ZrTaNi2Ge4 [P4mm] was studied in DFT-r2SCAN (remark: doubtful: a missing or small moment may come from starting with too little spin, or none), where its lattice constant c equals 8.897 Å. A substitutional Ge atom (GeSe) in gray elemental selenium (5.56% Ge) was studied in r²SCAN+rVV10, where its lattice constant c equals 5.060 Å, its mean distance from the doped site to its 2 nearest neighbours equals 2.485 Å and its change in volume per atom equals -5.418 %. Within DFT-r2SCAN, substitutional Te on the As site (TeAs) in chalcopyrite zinc silicon diarsenide (25% Te) is found to have a lattice constant c of 11.60 Å, a mean distance from the doped site to its 4 nearest neighbours of 2.655 Å and a change in volume per atom of 6.959 %. Mg substituting for Pt in PtS [P42/mmc] (25% Mg) was studied in DFT-HSE06, where its lattice constant c equals 6.200 Å, its mean distance from the doped site to its 4 nearest neighbours equals 2.445 Å and its change in volume per atom equals 5.193 %.